Compound & Symmetry & System & Functional & Remark & Result \\
\hline
MFM capacitor at V = 0 (film: Pca21 Hf$_{0.5}$Zr$_{0.5}$O$_2$ (001), both electrodes: TaN (111) with Ta termination) & - & 8 cation planes thick, ordered alloy, rock-salt TaN strained to fit the film, abrupt single-domain model, polarization counted from cubic fluorite, with 1 O added for each outermost cation at its top interface, polarized toward the top interface & TASK on r2SCAN+rVV10 geometries & not checked against measurements; an electrode reconstructed & E$_z$ in the film (+z along the out-of-plane polarization) -2.7 MV/cm \\
zinc-blende ZnS & F-43m & Si migration by the interstitial mechanism, path: the lowest for long-range travel, charge 0 & HSE06 & not checked against measurements & diffusion barrier 0.64 eV \\
aqueous cleavage of the Si-O bond of Si(OH)F2-OH by two HF & - & associative reaction path, 1 M etchant as a preformed complex, 3 added explicit waters & ωB97M-V/SMD//B3LYP-D4 & this method missed its lab check & reactant complex (RC) electronic energy relative to infinitely separated reactants -37.3 kJ mol⁻¹; electronic energy ΔE of transition state 1 (2 hydrogen transfers and Si–F bond formation) referenced to the free reactants -20.1 kJ mol⁻¹; relative electronic energy of the first intermediate (adduct, separated reactants = 0) -60.9 kJ mol⁻¹; electronic energy of TS2 (H transfer) relative to the separated reactants -49.6 kJ mol⁻¹; electronic energy of the second reaction intermediate (adduct) measured from the reactants at infinite separation -62.6 kJ mol⁻¹; third-step (Si–O bond scission) transition-state electronic energy relative to the reactants at infinite separation -39.8 kJ mol⁻¹ \\
baddeleyite (zirconium oxide) & - & Er-for-Zr substitution (Er$_{Zr}$) & DD-RSH-CAM & a further charge may be stable; this method missed its lab check & lower end of the stable charge-state range -1 e \\
wurtzite zinc(II) oxide & - & N-for-O substitution adjacent to a vacant Zn site (N$_{O}$–Va$_{Zn}$), M$_{tot}$ = 2 μ_B at q = -1, M$_{tot}$ = 1 μ_B at q = -2 & HISS + one-dimensional multiphonon theory with HSE06 coupling & one charge is never the lowest (negative U); such values missed their lab check badly, and real capture can be far faster & electron trapping cross-section at 300 K, direct multiphonon mechanism, trap charge -1 before capture 2.6e-18 cm² \\
amorphous GaZnO_x (Ga/Zn = 1/5) & - & O atom (bonded to 1 Ga and 3 Zn; 3.67 Å from the defect) at an O vacancy (charge 0; the missing O was bonded to 1 Ga and 2 Zn; nearest metals Ga at 1.5 Å, Zn at 1.5 Å, Zn at 1.8 Å, Ga at 3.1 Å and Zn at 3.2 Å) & r2SCAN & not checked against measurements; a learned potential made the glass; with the core hole its sign may differ & initial-state O 1s binding energy relative to the average for oxygen in the defect-free film 0.27 eV; O 1s binding energy shift in the initial-state approximation, relative to the same atom without the defect -0.05 eV \\
beta-gallia & - & Fe-for-Ga substitution adjacent to a Zr-for-Ga substitution (Fe$_{Ga}$–Zr$_{Ga}$), charge state +1, total spin 5/2, Ga sites with CN = 6 (avg. Ga–O 2.00 Å) and CN = 6 (avg. 2.00 Å), point group ≈ C1 & PBEsol on HSE06 geometries & - & spin population summed over all Fe atoms 4.05 electrons; spin population summed over all Ga atoms 0.06 electrons; spin population summed over all O atoms 0.89 electrons; spin population summed over all Zr atoms 0.01 electrons \\
NH$_4$⁺-assisted cleavage by F⁻ of the Ge–Si bond in a GeH(OH)$_2$-SiH$_3$ cluster representing SiGe in water & - & associative reaction path, 1 M etchant as a preformed complex, 3 added explicit waters & B3LYP-D4/C-PCM & this method missed its lab check; ωB97M-V's barriers for Ge and SiGe are far above those from measured etch rates & increase in Gibbs energy at 25 °C across the pair of points setting the barrier in ωB97M-V 155.2 kJ mol⁻¹ \\
NH$_3$-mediated Ge–Si bond hydrolysis in GeH$_2$(OH)–SiH$_3$ (SiGe cluster model) in water & - & 3 additional explicit water molecules, 1 M etchant, direct pathway without adduct formation & PBE0-D3(BJ)/SMD//B3LYP-D4 & this method missed its lab check; ωB97M-V's barriers for Ge and SiGe are far above those from measured etch rates & Gibbs free energy of activation ΔG‡ at 25 °C for the greatest climb from the reactants or any previously reached minimum 122.4 kJ mol⁻¹; log10 k (Eyring, per bond, k in s⁻¹, 25 °C, 1 M etchant) -8.7 \\
4H-carborundum & P6$_3$mc, hexagonal & Al-for-Si substitution adjacent to a vanadium-for-Si substitution, 4H polytype, charge -1, spin 1/2, on the hexagonal site of Si and the quasi-cubic site of Si, about Cs symmetry, nucleus: C with 2 Si at 1.84 Å, 1 V at 1.92 Å and 1 Al at 2.00 Å, 1.92 Å from the atom with the most spin & DD-PBE0 on HSE06 geometries & - & isotropic ¹³C hyperfine coupling constant -20.2 MHz; anisotropic ¹³C HFC A$_{aniso}$ (A∥ = A$_{iso}$ + 2A_aniso) -2.15 MHz; spin density integrated over the atom's Voronoi cell -0.021 electrons \\
(001)-oriented anatase TiO$_2$ after surface hydroxylation (4.7 × 10¹⁴ terminal OH groups/cm²) & - & surface O atom (bonded to Ti; accepting an H bond from N, accepting 2 H bonds from O; 0.2 Å below the adsorbate-free surface's top heavy atom) beside reacted SiMe3(NEt2) (turned into C7H20NSi (with H from the slab, with no bond to the surface)), surface coverage 0.78 nm⁻² & r2SCAN on r2SCAN+rVV10 geometries & the real surface's full reconstruction is left out; other products may be lower & Bader charge on O in the ground state -1.11 e; O Bader charge (core-hole state, incl. hole charge) -0.70 e \\
the reaction CH3OH* → CH2OH* + H* on Ru(10-15) precovered with 1.2 dmbd per nm² & - & 1.69 nm² cell, dmbd: 2,3-dimethylbutadiene & harmonic transition-state theory on RPBE//rev-vdW-DF2 & any barrier to entering the layer is left out & log10(reaction probability per collision from the gas) at 300 °C, site blocking by the layer ignored -6.1 \\